Calculated properties

- intermediate minimum on the reaction profile for Mo–O scission by the F⁻ anion in the water-solvated MoO₃ model cluster MoO₂(OH)-OMoO₂OH, 6 further explicit waters, etchant at 1 mol/L, a path on which the metal first binds the new group; at this point: with the bond whole and a new group other than water on the metal: B3LYP-D4/C-PCM d(Mo–O) for the bond to the leaving group 1.900 Å, internuclear separation R(Mo–F) of the new bond 1.928 Å, entering group–reaction centre–leaving group bond angle 152 °
- fourth transition state in the aqueous cleavage of the Mo-O bond of MoO₂(OH)-OMoO₂OH (a cluster model of MoO₃) by HF₂⁻, 4 further explicit waters, etchant at 1 mol/L, a path on which the metal first binds the new group; at this point: Mo-O breaks: B3LYP-D4/C-PCM d(Mo–O) for the bond to the leaving group 3.156 Å, absolute value of the imaginary frequency 74 cm^-1
- the first transition state in the aqueous cleavage of the Mo-O bond of MoO2(OH)-OMoO2OH (a cluster model of MoO3) by H3PO4, 4 further explicit waters, etchant at 1 mol/L, a path on which the metal first binds the new group; at this point: Mo-O forms: B3LYP-D4/C-PCM d(Mo–O) for the bond to the leaving group 1.848 Å, absolute value of the imaginary frequency 75 cm^-1, r(Mo–O, forming) 3.058 Å, entering group–reaction centre–leaving group angle 80 °